Calculated properties

Calculations on a (110) slab of cubic Ga$_3$AlP$_4$ (P$\bar{4}$3m, no. 215) (GaAlP$_2$ termination above Ga$_2$P$_2$, from the bulk band edges) with r2SCAN yield a CBM depth below vacuum of 3.73 eV.